Relaxed structures from a DFT study of Si3H8 adsorbed on Si-terminated NbSi2(10-12) precovered with 7.8 CH3O per nm²

They can include metastable forms and reference structures, such as a clean host or a free molecule. Learned potentials proposed many of the starting structures, and made any amorphous part.

A slab (C12H44Nb27O12Si63), relaxed in rev-vdW-DF2 with the first 45 atoms held:
158
Lattice="14.3393 0 0 -4.658 10.7008 0 0 0 27.5" pbc="T T F"
Si 10.837 1.617 6
Si 6.56 2.243 6.037
Si -0.275 5.184 6
Si 9.787 5.81 6.037
Si 2.952 8.751 6
Si -1.325 9.377 6.037
Si 13.782 0.504 6.487
Si 2.67 4.071 6.487
Si 5.897 7.638 6.487
Nb 8.364 0.541 6.881
Si 4.105 1.081 6.863
Nb 11.592 4.108 6.881
Si 7.332 4.648 6.863
Nb 0.479 7.674 6.881
Si 10.559 8.215 6.863
Nb 0.284 2.986 7.313
Nb 3.511 6.553 7.313
Nb 6.738 10.12 7.313
Nb 1.702 0.082 7.744
Nb 4.929 3.648 7.744
Nb 8.156 7.215 7.744
Si 9.119 3.031 7.763
Si -1.993 6.598 7.763
Si 1.234 10.165 7.763
Si 12.238 1.901 8.138
Si 1.126 5.468 8.138
Si 4.353 9.035 8.138
Si 6.803 2.023 8.588
Si 2.526 2.649 8.626
Si 10.03 5.59 8.588
Si 5.753 6.216 8.626
Si -1.082 9.157 8.588
Si 8.981 9.783 8.626
Si 9.748 0.911 9.076
Si -1.364 4.478 9.076
Si 1.863 8.045 9.076
Nb 4.331 0.947 9.47
Si 0.071 1.487 9.451
Nb 7.558 4.514 9.47
Si 3.298 5.054 9.451
Nb 10.785 8.081 9.47
Si 6.525 8.621 9.451
Nb 10.589 3.393 9.901
Nb -0.523 6.96 9.901
Nb 2.704 10.526 9.901
Nb 12.019 0.501 10.309
Si 5.097 3.434 10.323
Nb 0.908 4.068 10.309
Si 8.325 7.001 10.323
Nb 4.134 7.635 10.31
Si -2.788 10.568 10.323
Si 8.224 2.287 10.695
Si 11.451 5.853 10.695
Si 0.339 9.42 10.695
Si 2.727 2.449 11.242
Si 12.816 3.058 11.246
Si 5.954 6.015 11.237
Si 1.704 6.625 11.246
Si 9.181 9.582 11.239
Si 4.93 10.194 11.246
Si 5.726 1.355 11.722
Si 8.955 4.922 11.723
Si -2.158 8.488 11.724
Nb 0.302 1.406 11.99
Nb 3.53 4.974 11.991
Nb 6.756 8.542 11.989
Si 10.417 1.875 12.094
Si -0.695 5.441 12.094
Si 2.534 9.008 12.094
Nb 3.366 0.223 12.413
Nb 6.594 3.79 12.413
Nb 9.82 7.357 12.414
Si 12.082 0.342 12.948
Nb 7.962 0.828 12.872
Si 0.969 3.905 12.949
Nb 11.191 4.393 12.872
Nb 0.077 7.959 12.872
Si 4.2 7.476 12.951
Si 4.234 2.814 13.143
Si 7.457 6.383 13.137
Si -3.653 9.948 13.141
Si 8.87 3.146 13.443
Si -2.243 6.71 13.443
Si 0.983 10.274 13.436
Si 13.424 1.947 14.126
Si 2.309 5.512 14.126
Si 5.538 9.096 14.12
O 3.669 1.629 14.292
O 6.881 5.199 14.281
O 10.116 8.765 14.288
O 12.477 3.363 14.53
O 1.358 6.926 14.531
O 4.589 10.51 14.529
O 6.548 0.351 14.677
O 9.786 3.923 14.685
O -1.337 7.488 14.688
H 10.44 1.401 15.17
H 1.88 2.225 15.191
H -0.675 4.959 15.171
H 5.081 5.764 15.178
H 2.546 8.522 15.169
H 8.325 9.364 15.181
C 6.078 5.388 15.448
C 2.867 1.822 15.461
C 9.308 8.956 15.455
C 9.694 0.7 15.574
C -1.414 4.25 15.577
C 1.805 7.816 15.576
O -0.46 1.453 15.673
O 2.766 5.022 15.675
H 9.202 5.629 15.723
O 5.987 8.606 15.672
H 6 1.978 15.847
H -1.929 9.14 15.804
H 2.724 0.839 15.937
C 6.126 0.884 15.926
H 8.823 1.263 15.937
H 5.959 4.406 15.936
C 9.343 4.547 15.887
H 9.159 7.972 15.927
C -1.775 8.054 15.919
H 0.934 8.373 15.945
H 12.054 4.804 15.95
H 6.579 6.096 16.125
H 9.823 9.639 16.148
H 5.169 0.432 16.231
H 3.382 2.509 16.15
H 8.391 4.103 16.216
H -2.72 7.587 16.237
H 10.144 0.135 16.401
H -0.953 3.683 16.396
H 2.263 7.251 16.399
H 12.559 0.223 16.719
H 6.889 0.657 16.687
H 1.449 3.786 16.719
H 10.1 4.388 16.672
H 4.655 7.383 16.707
H -1.008 7.869 16.688
C 5.068 8.405 16.738
H 4.221 9.113 16.705
C 12.985 1.239 16.759
H 12.146 1.957 16.762
C 1.87 4.805 16.759
H 1.029 5.518 16.76
H 13.549 1.351 17.7
H 2.431 4.92 17.702
H 5.603 8.546 17.693
H 8.366 6.529 17.976
H 7.554 2.823 18.126
H 4.87 5.533 18.266
H 5.366 2.061 18.84
Si 6.509 2.961 19.185
Si 7.695 6.613 19.308
Si 5.824 5.197 19.368
H 7.326 8.037 19.566
H 8.672 6.181 20.354
H 7.101 2.509 20.48
H 5.106 5.379 20.669

A slab (C12H44Nb27O12Si63), relaxed in rev-vdW-DF2 with the first 45 atoms held:
158
Lattice="14.3393 0 0 -4.658 10.7008 0 0 0 27.5" pbc="T T F"
Si 10.837 1.617 6
Si 6.56 2.243 6.037
Si -0.275 5.184 6
Si 9.787 5.81 6.037
Si 2.952 8.751 6
Si -1.325 9.377 6.037
Si 13.782 0.504 6.487
Si 2.67 4.071 6.487
Si 5.897 7.638 6.487
Nb 8.364 0.541 6.881
Si 4.105 1.081 6.863
Nb 11.592 4.108 6.881
Si 7.332 4.648 6.863
Nb 0.479 7.674 6.881
Si 10.559 8.215 6.863
Nb 0.284 2.986 7.313
Nb 3.511 6.553 7.313
Nb 6.738 10.12 7.313
Nb 1.702 0.082 7.744
Nb 4.929 3.648 7.744
Nb 8.156 7.215 7.744
Si 9.119 3.031 7.763
Si -1.993 6.598 7.763
Si 1.234 10.165 7.763
Si 12.238 1.901 8.138
Si 1.126 5.468 8.138
Si 4.353 9.035 8.138
Si 6.803 2.023 8.588
Si 2.526 2.649 8.626
Si 10.03 5.59 8.588
Si 5.753 6.216 8.626
Si -1.082 9.157 8.588
Si 8.981 9.783 8.626
Si 9.748 0.911 9.076
Si -1.364 4.478 9.076
Si 1.863 8.045 9.076
Nb 4.331 0.947 9.47
Si 0.071 1.487 9.451
Nb 7.558 4.514 9.47
Si 3.298 5.054 9.451
Nb 10.785 8.081 9.47
Si 6.525 8.621 9.451
Nb 10.589 3.393 9.901
Nb -0.523 6.96 9.901
Nb 2.704 10.526 9.901
Nb 12.004 0.493 10.31
Si 5.102 3.465 10.328
Nb 0.906 4.065 10.322
Nb 4.126 7.598 10.27
Si -2.785 10.551 10.306
Si 8.302 6.983 10.398
Si 8.242 2.292 10.681
Si 11.437 5.885 10.731
Si 0.31 9.414 10.674
Si 12.845 3.093 11.25
Si 5.967 5.964 11.228
Si 1.712 6.639 11.234
Si 9.157 9.47 11.207
Si 4.985 10.179 11.186
Si 2.693 2.42 11.268
Si 5.711 1.397 11.656
Si 8.993 4.89 11.655
Si -2.213 8.399 11.778
Nb 0.25 1.353 11.972
Nb 3.513 4.956 11.974
Nb 6.71 8.485 12.018
Si 2.638 8.912 12.046
Si 10.492 1.881 12.068
Si -0.721 5.49 12.134
Nb 3.37 0.162 12.372
Nb 6.608 3.716 12.487
Nb 9.779 7.3 12.575
Nb 8.004 0.838 12.788
Si 12.381 0.142 12.928
Nb 11.254 4.425 12.863
Si 4.348 7.491 12.893
Nb 0.095 8.047 12.919
Si 1.099 4.123 12.965
Si -3.637 9.949 13.07
Si 4.173 2.79 13.222
Si 1.182 10.326 13.249
Si 8.97 3.136 13.416
Si 7.013 6.25 13.575
Si -2.26 6.744 13.853
Si -0.329 2.452 14.114
Si 2.657 5.954 14.11
Si 5.536 9.591 14.062
H 4.35 10.678 14.175
H 2.906 0.185 14.267
H -0.987 7.683 14.349
H 6.376 3.447 14.449
O 8.603 6.441 14.352
O 12.64 3.448 14.459
O 10.346 9.085 14.47
O 11.431 0.131 14.602
O 1.531 7.197 14.559
O 9.898 3.884 14.653
Si 7.016 2.009 14.867
O 4.011 2.632 14.908
Si -0.523 10.057 14.885
O 6.031 6.326 14.957
H 2.392 9.048 15.054
H 11.043 2.094 15.186
H 2.081 3.272 15.309
H 8.15 8.194 15.388
H 2.359 1.52 15.479
C 2.057 8.126 15.546
C 11.11 1.104 15.636
O -0.05 1.81 15.619
C 2.81 2.513 15.627
O 3.031 5.401 15.631
O -2.589 6.83 15.559
C 8.584 7.201 15.575
O 5.113 9.045 15.588
H 5.263 4.532 15.707
C -1.64 4.059 15.758
H 11.948 4.838 15.793
C -4.093 9.652 15.779
H -0.646 4.518 15.908
H 9.617 7.281 15.916
H -1.316 9.34 15.927
H -3.403 10.499 15.864
H 7.906 2.522 15.968
C 9.602 4.303 15.991
C 5.861 5.399 16.017
H 9.222 10.011 15.967
H 10.143 0.825 16.075
H 8.529 4.47 16.106
H 2.93 7.706 16.057
Si 5.491 0.838 16.191
H 10.142 5.233 16.193
H 7.982 6.684 16.331
H -0.659 7.1 16.332
H 1.262 8.351 16.272
H 11.9 1.064 16.398
H 6.823 5.04 16.421
H 12.504 3.319 16.544
H -3.818 8.887 16.516
H 3.038 2.645 16.694
H 9.917 3.516 16.696
H 1.293 5.81 16.736
C -1.71 6.994 16.655
H 6.842 9.406 16.722
H 5.319 5.911 16.828
C 5.845 8.939 16.789
C 2.342 5.493 16.864
H 1.765 10.599 16.936
C 0.194 2.031 16.989
H 5.984 7.881 17.053
H 0.515 3.063 17.202
H -1.985 7.887 17.239
H 0.986 1.345 17.333
H 4.718 1.492 17.304
H -1.779 6.118 17.327
H 2.357 4.508 17.353
H 2.844 6.211 17.535
H -0.713 1.82 17.582
H 5.282 9.439 17.597

A slab (C12H44Nb27O12Si63), relaxed in rev-vdW-DF2 with the first 45 atoms held:
158
Lattice="14.3393 0 0 -4.658 10.7008 0 0 0 27.5" pbc="T T F"
Si 10.837 1.617 6
Si 6.56 2.243 6.037
Si -0.275 5.184 6
Si 9.787 5.81 6.037
Si 2.952 8.751 6
Si -1.325 9.377 6.037
Si 13.782 0.504 6.487
Si 2.67 4.071 6.487
Si 5.897 7.638 6.487
Nb 8.364 0.541 6.881
Si 4.105 1.081 6.863
Nb 11.592 4.108 6.881
Si 7.332 4.648 6.863
Nb 0.479 7.674 6.881
Si 10.559 8.215 6.863
Nb 0.284 2.986 7.313
Nb 3.511 6.553 7.313
Nb 6.738 10.12 7.313
Nb 1.702 0.082 7.744
Nb 4.929 3.648 7.744
Nb 8.156 7.215 7.744
Si 9.119 3.031 7.763
Si -1.993 6.598 7.763
Si 1.234 10.165 7.763
Si 12.238 1.901 8.138
Si 1.126 5.468 8.138
Si 4.353 9.035 8.138
Si 6.803 2.023 8.588
Si 2.526 2.649 8.626
Si 10.03 5.59 8.588
Si 5.753 6.216 8.626
Si -1.082 9.157 8.588
Si 8.981 9.783 8.626
Si 9.748 0.911 9.076
Si -1.364 4.478 9.076
Si 1.863 8.045 9.076
Nb 4.331 0.947 9.47
Si 0.071 1.487 9.451
Nb 7.558 4.514 9.47
Si 3.298 5.054 9.451
Nb 10.785 8.081 9.47
Si 6.525 8.621 9.451
Nb 10.589 3.393 9.901
Nb -0.523 6.96 9.901
Nb 2.704 10.526 9.901
Nb 12.019 0.501 10.309
Si 5.098 3.434 10.322
Nb 0.907 4.068 10.309
Si 8.324 7.001 10.323
Nb 4.134 7.635 10.309
Si -2.788 10.568 10.323
Si 8.224 2.286 10.696
Si 11.451 5.853 10.694
Si 0.339 9.42 10.695
Si 2.727 2.449 11.24
Si 12.816 3.057 11.246
Si 5.954 6.016 11.239
Si 1.703 6.625 11.246
Si 9.181 9.583 11.242
Si 4.93 10.192 11.246
Si 5.729 1.354 11.722
Si 8.954 4.922 11.723
Si -2.158 8.489 11.721
Nb 0.302 1.406 11.993
Nb 3.529 4.974 11.99
Nb 6.756 8.541 11.99
Si 10.416 1.875 12.094
Si -0.693 5.439 12.092
Si 2.533 9.007 12.094
Nb 3.369 0.223 12.411
Nb 6.594 3.791 12.412
Nb 9.82 7.357 12.412
Si 12.079 0.34 12.949
Nb 7.963 0.827 12.873
Si 0.971 3.904 12.949
Nb 11.19 4.392 12.871
Si 4.194 7.47 12.95
Nb 0.078 7.959 12.871
Si 4.236 2.817 13.136
Si 7.459 6.381 13.14
Si -3.65 9.947 13.143
Si 8.87 3.144 13.444
Si -2.243 6.707 13.433
Si 0.986 10.274 13.44
Si 13.42 1.948 14.127
Si 2.306 5.511 14.126
Si 5.532 9.077 14.125
O 3.675 1.629 14.279
O 6.89 5.196 14.287
O 10.117 8.764 14.29
O 12.475 3.367 14.528
O 1.356 6.924 14.534
O 4.58 10.49 14.531
O 6.546 0.353 14.685
O 9.779 3.921 14.688
O -1.341 7.489 14.675
H 10.415 1.391 15.167
H 1.878 2.175 15.192
H -0.668 4.955 15.172
H 5.099 5.789 15.182
H 2.539 8.518 15.187
H 8.313 9.364 15.159
C 9.295 8.961 15.445
C 2.875 1.791 15.452
C 6.083 5.383 15.454
C 9.683 0.678 15.576
C -1.419 4.257 15.574
C 1.796 7.81 15.585
O -0.484 1.455 15.683
O 2.765 5.013 15.672
O 5.992 8.586 15.672
H 9.185 5.584 15.79
H 2.757 0.798 15.911
C 6.111 0.881 15.934
H 5.978 1.974 15.859
H 5.937 4.397 15.924
C 9.344 4.499 15.916
H 12.051 4.822 15.933
C -1.774 7.998 15.93
H 9.144 7.98 15.923
H -1.869 9.097 15.879
H 8.809 1.227 15.953
H 0.921 8.365 15.951
H 6.597 6.066 16.149
H 9.799 9.655 16.135
H 5.155 0.42 16.227
H 3.378 2.478 16.151
H 8.402 4.031 16.242
H -2.748 7.563 16.2
H 10.151 0.114 16.394
H -0.974 3.691 16.403
H 2.248 7.242 16.409
H 6.866 0.652 16.703
H 12.052 1.935 16.661
H 1.432 3.769 16.686
H 10.115 4.325 16.684
H 4.675 7.353 16.718
H -1.035 7.727 16.702
H 12.573 0.232 16.78
C 12.932 1.276 16.751
C 1.872 4.779 16.754
H 1.042 5.506 16.781
C 5.103 8.368 16.761
H 4.265 9.087 16.772
H 1.382 0.417 17.647
H 13.443 1.502 17.702
H 2.44 4.857 17.695
H 5.672 8.475 17.7
H 10.666 7.494 18.485
H -0.186 9.287 18.462
H 8.651 8.78 18.895
Si -3.052 10.587 19.026
H 4.631 0.904 19.146
Si 10.077 8.595 19.306
Si -0.749 10.317 19.385
H 1.084 0.902 19.997
H 10.112 8.178 20.74
H -0.49 9.88 20.79

A slab (C12H44Nb27O12Si63), relaxed in rev-vdW-DF2 with the first 45 atoms held:
158
Lattice="14.3393 0 0 -4.658 10.7008 0 0 0 27.5" pbc="T T F"
Si 10.837 1.617 6
Si 6.56 2.243 6.037
Si -0.275 5.184 6
Si 9.787 5.81 6.037
Si 2.952 8.751 6
Si -1.325 9.377 6.037
Si 13.782 0.504 6.487
Si 2.67 4.071 6.487
Si 5.897 7.638 6.487
Nb 8.364 0.541 6.881
Si 4.105 1.081 6.863
Nb 11.592 4.108 6.881
Si 7.332 4.648 6.863
Nb 0.479 7.674 6.881
Si 10.559 8.215 6.863
Nb 0.284 2.986 7.313
Nb 3.511 6.553 7.313
Nb 6.738 10.12 7.313
Nb 1.702 0.082 7.744
Nb 4.929 3.648 7.744
Nb 8.156 7.215 7.744
Si 9.119 3.031 7.763
Si -1.993 6.598 7.763
Si 1.234 10.165 7.763
Si 12.238 1.901 8.138
Si 1.126 5.468 8.138
Si 4.353 9.035 8.138
Si 6.803 2.023 8.588
Si 2.526 2.649 8.626
Si 10.03 5.59 8.588
Si 5.753 6.216 8.626
Si -1.082 9.157 8.588
Si 8.981 9.783 8.626
Si 9.748 0.911 9.076
Si -1.364 4.478 9.076
Si 1.863 8.045 9.076
Nb 4.331 0.947 9.47
Si 0.071 1.487 9.451
Nb 7.558 4.514 9.47
Si 3.298 5.054 9.451
Nb 10.785 8.081 9.47
Si 6.525 8.621 9.451
Nb 10.589 3.393 9.901
Nb -0.523 6.96 9.901
Nb 2.704 10.526 9.901
Nb 12.001 0.506 10.321
Si 5.074 3.476 10.346
Nb 0.892 4.083 10.318
Nb 4.135 7.613 10.276
Si -2.775 10.552 10.296
Si 8.309 6.973 10.352
Si 8.236 2.278 10.694
Si 11.432 5.89 10.725
Si 0.333 9.405 10.686
Si 2.698 2.406 11.184
Si 6.049 5.998 11.165
Si 9.188 9.52 11.161
Si 4.993 10.196 11.205
Si 12.819 3.08 11.251
Si 1.744 6.636 11.272
Si 8.98 4.893 11.636
Si 5.697 1.369 11.678
Si -2.222 8.397 11.766
Nb 0.263 1.401 11.999
Nb 3.542 4.919 12.009
Nb 6.773 8.501 12.033
Si 10.463 1.916 12.054
Si -0.749 5.445 12.133
Si 2.698 8.869 12.195
Nb 3.362 0.155 12.361
Nb 6.538 3.726 12.526
Nb 9.755 7.34 12.468
Nb 8.004 0.833 12.841
Si 4.491 7.348 12.832
Si 12.414 0.172 12.899
Si 1.194 3.983 12.882
Nb 11.201 4.448 12.875
Nb 0.043 8.022 12.907
Si -3.643 9.955 13.047
Si 4.044 2.665 13.23
Si 1.182 10.297 13.334
Si 8.9 3.153 13.399
Si 6.282 5.952 13.748
Si -2.192 6.807 13.825
O 7.738 7.208 13.765
Si 5.265 9.809 13.859
Si -0.403 2.519 14.133
H 2.991 0.199 14.258
Si 1.064 5.908 14.283
O 11.378 0.193 14.427
H 8.928 0.363 14.374
O 10.352 9.019 14.411
H 6.207 3.38 14.472
O 12.508 3.38 14.549
H 0.846 7.566 14.522
O 9.817 3.93 14.631
H 8.172 8.928 14.811
Si -0.659 9.724 14.775
Si 6.921 1.984 14.89
O 3.741 2.505 14.895
O 2.628 5.939 14.879
C 7.862 7.913 15.037
H 4.315 4.465 15.344
H 8.33 5.224 15.265
O 5.859 6.106 15.363
O 5.058 9.13 15.396
O -2.61 6.859 15.483
H 3.917 7.407 15.515
H 6.892 7.944 15.538
C 9.277 4.811 15.63
O 0.152 5.425 15.624
O -0.005 2.046 15.668
H 8.612 7.398 15.65
C 10.188 9.518 15.742
C 11.443 0.74 15.76
C 4.003 3.542 15.837
H 10 5.616 15.806
H 9.356 10.237 15.794
H 12.387 1.269 15.892
H 10.589 1.416 15.913
H 2.023 1.575 15.866
C 12.22 3.779 15.918
H 12.06 4.855 15.92
C 3.017 6.893 15.861
Si 5.406 0.575 16.035
H 7.784 2.554 15.995
H 2.219 7.636 16.042
H -1.424 9.512 16.048
H -3.229 10.018 16.055
H 11.317 3.263 16.252
H 8.819 0.035 16.421
H 3.087 3.743 16.408
H 9.998 8.672 16.412
C 1.151 1.867 16.466
H 4.781 3.204 16.54
H -0.894 7.467 16.51
C 4.42 9.671 16.543
H 6.739 10.605 16.469
H -1.285 3.51 16.565
H 9.091 4.238 16.551
H 6.621 4.58 16.574
C 6.274 5.623 16.622
C -1.933 7.16 16.686
H 3.24 6.383 16.815
H 3.49 9.13 16.756
H 1.695 10.357 16.771
H 1.377 2.8 17
H 1.627 4.903 17.012
C 0.635 5.374 16.953
H 7.083 6.249 17.042
H 4.488 1.073 17.125
H 0.934 1.096 17.221
H -2.454 7.971 17.221
H 5.412 5.675 17.308
H -1.929 6.268 17.337
H 0.709 6.38 17.404
H 5.092 9.566 17.413
H -0.068 4.782 17.562
